First-principles data

glassy InGaZnO4, O atom (bonded to 2 In and 1 Ga; 2.61 Å from the defect) at interstitial H (charge +1; as a hydroxyl; nearest metals Ga at 2.5 Å, In at 2.6 Å, In at 2.8 Å, Zn at 2.8 Å and Ga at 2.8 Å) by r2SCAN (remark: such values missed their lab check; a learned potential made the glass) => C_Q(¹⁷O) 5.22 MHz, η_Q 0.29